Formula  Symmetry  Case  Method  Remark  Average volume per atom [Å^3/atom]
ordered Hf0.5Ti0.5B  Pmc21  -  PBEsol  -  11.6
TiTaAl6  Cmmm  +1.5% biaxial strain in the (010) plane  EAM (force field)  doubtful: it relaxed to a cell whose proportions differ from the given one's by over 8%  16.9